First-principles data

Calculations on BaFeHfO4 [I4mm, #107] with PET-OMat-S (machine-learned potential) (remark: without LO-TO splitting) yield a highest phonon wavenumber at q = 0 (without LO–TO splitting) of 647 1/cm. Calculations on AlF3 [Pm-3m, #221] (-1% equibiaxial strain in (001)) with GGA-PBEsol yield a conduction-band effective mass of 0.55 m0.